At the HISS level, the point defect Ge$_{Si}^{0}$ in Ge$_9$Si in I$\bar{4}$ (40 atoms per supercell) (remark: doubtful: the k-mesh, or the interpolation on it, may be too coarse) shows a theoretical largest gap near E$_F$ of 1.359 eV and a theoretical HOMO-LUMO gap of 1.359 eV.
At the TM level, the point defect V$_{Hf}^{0}$ in Sc$_2$HfSiO$_7$ in Cm (44 atoms per supercell) shows a theoretical largest gap near E$_F$ of 3.104 eV and a theoretical HOMO-LUMO gap of 0.754 eV.
At the HSE level, a (001)-oriented Tl$_2$ZrBr$_6$ surface in C2/m (12.2 Å slab) shows a mean nearest-neighbour distance of 2.781 Å, a slab thickness d between the centres of the outermost atoms of 10.39 Å and a shortest interatomic contact of 2.567 Å.
At the PET-OMat-S (machine-learned potential) level, a (110)-oriented Co$_4$PtAl$_5$ surface in P4/mmm (7.9 Å slab) shows a surface energy of 1.94 J/m^2.
At the GGA-PBEsol level, a (110)-oriented B2 ZrCo surface in Pm$\bar{3}$m (13.3 Å slab) (remark: not the ground state) shows a mean density of states in a window of roughly ±0.2 eV centred on E$_F$ of 0.981 states/eV per atom, an electron spin polarization in an energy window around E$_F$ of 1.19 % and a maximum atom-resolved spin moment of 0.128 μ_B.
According to BEEF-vdW, a (100)-oriented FeCoPt$_2$ surface in I4/mmm (3.8 Å slab) has a work function of 5.20 eV.
At the r²SCAN level, the (100) surface of Pb5STe4 in C2/m (12.9 Å film) shows a surface energy of 0.29 J/m^2.
At the r2SCAN+D3(BJ) level, a nanosheet of ZrSe$_2$ in R$\bar{3}$m (1L) shows a hole effective mass (harmonic mean over directions) of 0.201 m_0.
According to BEEF-vdW, a (110) film of IrCu (about 8 Å thick ({110} on the underlying tetragonal axes)) has a mean density of states in a window of roughly ±0.2 eV centred on E$_F$ of 1.130 states/eV per atom.
According to PBEsol+DMFT, the point defect Cr$_{Al}$ in D03 Fe$_3$Al (substitution level 1/8) has a maximum dynamically screened moment of a d shell in the paramagnetic state of 2.396 μ_B and a largest equal-time local magnetic moment of any d shell of 2.663 μ_B.
At the r²SCAN level, Sr$_8$BiSb$_5$ in I$\bar{4}$ shows a mean density of states in a window of roughly ±0.4 eV centred on E$_F$ of 0.736 states/eV per atom.
At the vdW-DF3-opt2 level, a (110)-oriented Hf$_2$RuRh surface in P4/mmm (6.8 Å slab) shows a surface energy of 2.12 J/m^2.
At the SCAN+rVV10 level, α-cristobalite GeO2 in P41212 shows a theoretical largest gap near E$_F$ of 3.962 eV and a theoretical HOMO-LUMO gap of 3.962 eV. Experimentally, GeO2 (rutile, P42/mnm) has a band gap of 4.68 eV.
At the r²SCAN level, Al substituting for Pb (site 2 of 3) in Pb3Sn2HgTe6 in Pm (1 in 6) shows a mean density of states in a window of roughly ±0.4 eV centred on E$_F$ of 0.223 states/eV per atom.
According to HSE, the point defect Sc$_{i}^{0}$ in Sc$_{12}$GaAl$_3$ in P4/mmm (pure-element reservoirs, 32-atom supercell) (remark: doubtful: it includes the strain energy of another functional's geometry) has a formation energy E$_f$ of 3.62 eV.
At the SevenNet-0 (machine-learned potential) level, Ga$_6$AlCN$_6$ in C2 (intermediate pair configuration) shows an energy change ΔE on forming the pair from isolated defects of 0.107 eV.
According to rMS-RPBEl, Si substituting for Al in SrTaIr2Al in I-4m2 (1 in 5) has a mean density of states in a window of roughly ±0.4 eV centred on E$_F$ of 0.714 states/eV per atom.
According to GGA-PBEsol, Au$_2$In$_2$SnBi in Cm has a volume per atom of 24.8 Å^3/atom.
At the MACE-MPA-0 (machine-learned potential) level, the point defect Zn$_{i}^{0}$ in ScZnIn in P6$_3$mc (pure-element reservoirs, 36-atom supercell) shows a formation energy E$_f$ of 1.13 eV.
According to optB88-vdW, the point defect Ag$_{Se}^{0}$ (4-fold site) in Ba$_2$Ag$_2$Se$_3$ in P$\bar{1}$ (28 atoms per supercell) (remark: doubtful: the moment doesn't fit the electron count, so bands are partly filled on this k-mesh) has a total spin magnetic moment of the cell of 0.686 μ_B and a maximum atom-resolved spin moment of 0.138 μ_B.
According to vdW-DF, V substituting for Rh in Rh in Fm-3m (12.5% V) has a mean density of states in a window of roughly ±0.4 eV centred on E$_F$ of 1.135 states/eV per atom.
According to DFT-LDA, a (100)-oriented film of RhNi$_3$ (~8 Å thick ({0001} of the parent hexagonal lattice), outermost Ni replaced by Pd) has a mean density of states in a window of roughly ±0.2 eV centred on E$_F$ of 1.615 states/eV per atom, an electron spin polarization in an energy window around E$_F$ of -20.86 % and a maximum atom-resolved spin moment of 0.749 μ_B.
At the HSE level, the (0 0 1) face of ScNaGe2O6 pyroxene (5.3 Å film) shows a surface energy of 1.18 J/m^2.
According to GGA-PBEsol, the point defect Mn$_{Ni}$ in TaNiAgAl in F$\bar{4}$3m (substitution level 1/8) has a mean density of states in a window of roughly ±0.4 eV centred on E$_F$ of 0.481 states/eV per atom, an electron spin polarization in an energy window around E$_F$ of -0.84 %, a total spin magnetic moment of the cell of 0.680 μ_B and a maximum atom-resolved spin moment of 0.947 μ_B.